(001)-oriented Ta5Ag surface in C2/m, no. 12 | r2SCAN meta-GGA | work function 4.01 eV
Zr3In in Cmcm, no. 63 | r2SCAN meta-GGA | density 6.91 g/cm³ | energy above competing phases 141 meV/atom | cohesive energy 5.02 eV/atom | states at Fermi level 1.02 per eV per atom
(100)-oriented antiperovskite Ni3InN surface, slab: large | RPBE | adsorption energy of H by RPBE -0.20 eV | adsorption energy of CH3 by RPBE 0.97 eV | adsorption energy of H less that of CH3 by RPBE -1.17 eV
ZnTi4N3 in P63/mmc, no. 194 | r2SCAN meta-GGA | surface energy of the lowest termination of the easiest face at the N-rich limit 1.78 J/m² | work function of the lowest termination of the easiest face at the N-rich limit 3.16 eV
La5BiTi6Sb6O36 in C2 | HSE06 hybrid DFT | volume 13.4 Å³/atom
HfGe2N4 in P4122, no. 91 | r2SCAN meta-GGA | binding energy of a hydrogen-like acceptor 19.1 meV | orbital radius of a hydrogen-like acceptor 10.9 Å | binding energy of a hydrogen-like donor 3.6 meV | orbital radius of a hydrogen-like donor 61.1 Å | static permittivity that screens a point charge 32.7
Y2AlCr2F15 in R-3, no. 148 | r2SCAN meta-GGA | energy of formation -3.77 eV/atom
Zn6PtO8 in Fm-3m | HSE06 hybrid DFT | calculated band gap 2.59 eV
(100)-oriented Hf2ZrTa2FeOs6Ir3Al5 surface in P1, no. 1, spin-unpolarized | r2SCAN meta-GGA (remark: may be polar) | surface energy 2.93 J/m2
NaCa3SiS3 in P-42m, no. 111 | r2SCAN meta-GGA | shear modulus 30 GPa | Young's modulus 73 GPa
MnVO4 in Cmcm, no. 63 | r²SCAN+U | density 3.99 g/cm³ | energy above competing phases 29 meV/atom
Y2TcO5 in I4/m, no. 87 | r2SCAN meta-GGA | net moment 0.00 μB/atom
Mg2SnS4 in Pnma, no. 62 | r²SCAN+rVV10 | volume 21.5 Å³/atom
TlCaN in P4/nmm, (110) surface | r2SCAN meta-GGA | surface energy 0.38 J/m2
TlYO2 in R-3m, no. 166 | r2SCAN meta-GGA | energy of formation -2.57 eV/atom
(10-12)-oriented LiNiGe surface in P63/mmc, no. 194, spin-unpolarized | r2SCAN meta-GGA | surface energy 0.84 J/m2
Y4O3N2 in Cmcm, neutral N vacancy | r2SCAN meta-GGA | change of the net moment by a vacancy 0.00 μB
Li2CuCl4 in Imma, no. 74 | r²SCAN+rVV10 (remark: the magnetic order is undecided) | largest atomic moment 0.60 μB | magnetisation 0.00 T | lead of parallel spins over the best other order -2 meV per magnetic atom
Mg2Sc2Ti2O9 in P-3c1, no. 165 | HSE06 hybrid DFT | calculated band gap 4.86 eV
Ca2(SO4)S in Pbcm, no. 57 | r2SCAN meta-GGA | net moment 0.00 μB/atom
BiSBr in P-3m1, (0001) surface | r²SCAN+rVV10 | ionization energy 6.51 eV
CsCaSb in P4/nmm, no. 129 | HSE06 hybrid DFT | calculated least direct gap 2.52 eV | calculated band gap with spin-orbit coupling 2.24 eV
TiGeF6 in P-1 | r2SCAN meta-GGA | energy of formation -3.10 eV/atom
Re3CoSi4 in R3, (3-1-21) surface, no spin | r2SCAN meta-GGA | surface energy 2.47 J/m2